Simulation summary

DFT (PBE) gives RbCuO (I4/mmm, #139) a ΔE<sub>f</sub> of -0.95 eV per atom.
r2SCAN+D4 predicts that C2H5NCl (C2/m) has a ΔE<sub>f</sub> of -0.16 eV per atom.
r2SCAN meta-GGA predicts that AgBa<sub>2</sub>O<sub>3</sub> (Immm, #71) has a ΔE<sub>f</sub> of -2.04 eV per atom.
r2SCAN meta-GGA predicts that Ac<sub>2</sub>O<sub>3</sub> (P-3m1, #164) has a ΔE<sub>f</sub> of -3.60 eV per atom.
r2SCAN meta-GGA gives Na3PO4 (P-43m) a ΔE<sub>f</sub> of -2.29 eV per atom. Experimentally, Na3PO4 (P-421c) has a formation enthalpy of -1917.4 kJ/mol (298 K).
DFT (PBE) predicts that antiperovskite Ni<sub>3</sub>CuN has a ΔE<sub>f</sub> of 0.01 eV per atom.
r2SCAN meta-GGA gives CaNiRh (P4<sub>1</sub>22, #91) a ΔE<sub>f</sub> of -0.34 eV per atom.
r2SCAN+rVV10 predicts that Ba<sub>2</sub>PdUO<sub>6</sub> (I4/m, #87) has a ΔE<sub>f</sub> of -2.81 eV per atom.
r2SCAN meta-GGA predicts that Na<sub>2</sub>Gd<sub>2</sub>HgO<sub>5</sub> (P2<sub>1</sub>/m, #11) has a ΔE<sub>f</sub> of -2.45 eV per atom.
r2SCAN meta-GGA gives ordered Hf<sub>0.5</sub>Ti<sub>0.5</sub>N (I4<sub>1</sub>/amd, #141) a ΔE<sub>f</sub> of -1.89 eV per atom.
r2SCAN meta-GGA predicts that WFe<sub>4</sub>NiAl<sub>4</sub> (P4/nmm, #129) has a ΔE<sub>f</sub> of -0.27 eV per atom.
r2SCAN meta-GGA gives CaZnF<sub>4</sub> (P2/c, #13) a ΔE<sub>f</sub> of -3.40 eV per atom.
DFT (PBE) predicts that KLiAlF<sub>5</sub> (C2/c, #15) has a ΔE<sub>f</sub> of -3.26 eV per atom.
DFT (PBE) gives Li2SnF6 (P42/mnm) a ΔE<sub>f</sub> of -2.73 eV per atom.
DFT (PBEsol) predicts that UNb<sub>2</sub>B<sub>4</sub> (Immm, #71) has a ΔE<sub>f</sub> of -0.59 eV per atom.
r2SCAN meta-GGA gives SrNiGe (P63/mmc) a ΔE<sub>f</sub> of -0.46 eV per atom.